Simulation summary

Crystal, Space group, Theory, Remark, Result, experimental value
PdH, Fm-3m, r²SCAN, "metallic, and in good metals electrons carry most of the heat", B/G ratio 4.95; compressional wave velocity 4.80 km s⁻¹; transverse speed of sound 1.92 km s⁻¹; mean acoustic wave velocity 2.17 km s⁻¹; Debye characteristic temperature 315 K; minimum lattice thermal conductivity 1.1 W/m-K, Debye temperature 220 K
orthorhombic Li3Pd2Sn, Fddd, r²SCAN, -, R at λ = 450 nm 45 %; R at λ = 550 nm 58 %; R at λ = 633 nm 63 %; R at λ = 650 nm 62 %, -
orthorhombic CuMg3O4, Cmmm, r2SCAN shifted to the HSE06 gap, -, refractive index extrapolated to infinite wavelength 1.82; high-frequency dielectric constant ε∞ 3.31; index of refraction at 589 nm 1.86; Δn (long-wavelength limit) 0.066; birefringence at 589 nm 0.072; Abbe number (νd) 24, -
tetragonal YZr2Ag, P4mm, r²SCAN, -, magnetisation μ0M 0.077 T; spin polarization at EF 15 %, -
tetragonal Pd2ZnAl, P4/mmm, r²SCAN, -, worst-axis ρ0λ 8.61 ×10⁻¹⁶ Ω m², -
tetragonal C32H32ClN4O4Ru2, I-4, r2SCAN+rVV10, -, shear modulus G 6.2 GPa; modulus of elasticity in tension 16.6 GPa; Poisson ratio (ν) 0.33; density ρ 1.79 g/cm3; bulk modulus −V(∂P/∂V) 16.5 GPa; universal elastic anisotropy index 7.9, -
orthorhombic AgAu3Zn2, Cmmm, r²SCAN, elastically unstable, elastic constant C11 184 GPa; elastic constant C12 75.7 GPa; elastic constant C13 124 GPa; elastic constant C22 186 GPa; elastic constant C23 125 GPa; elastic constant C33 140 GPa, -
orthorhombic CsClO2, Cmcm, r²SCAN, -, energy separation ΔE to the next valence band 0.06 eV, -